Simulation summary

P3 Sc1 Zr2 (space group #62); r²SCAN; absorption cross section per unit volume of a small sphere in water from 400 to 700 nm 16 μm²/μm³; absorption cross section per unit volume of a small sphere in water from 700 to 1350 nm 13 μm²/μm³